Computed values

We ran r2SCAN+D3(BJ)-ATM on a HfSiO4(010) slab (Cmmm, orthorhombic) (9.8 Å thick layer) and found that its CBM depth below vacuum is 5.43 eV.
When the (001) surface of β-RuP4 (P-1) (11.7 Å film) is calculated with PBEsol, the CBM depth below vacuum is 4.81 eV.
We ran LDA on an ordered In0.5Ga0.5P0.5Sb0.5(11-20) slab (P3m1, trigonal) (8.4 Å thick layer) and found that its CBM depth below vacuum is 3.99 eV.
When an ordered Ge2.5Si1.5C(010) slab (Cm, monoclinic) (7.3 Å thick layer) is calculated with PBE, the CBM depth below vacuum is 4.48 eV.
When an α-Ga2O3(0001) slab (13.5 Å thick layer) is calculated with PBEsol, the CBM depth below vacuum is 4.12 eV. Measurements on Ga2O3 (C2/m) find an electron affinity of 4 eV (approximate).
When a (0001) film of MgSnO3 (about 10 Å thick, with Ca for the outermost Mg) is calculated with HSEsol, the CBM depth below vacuum is 0.98 eV.
When a 2D sheet of Sn2PtS4Se2 is calculated with RPBE, the CBM depth below vacuum is 4.71 eV.
We ran PBEsol on a chalcopyrite CuAlTe2(110) slab (4.2 Å thick layer) and found that its CBM depth below vacuum is 3.74 eV.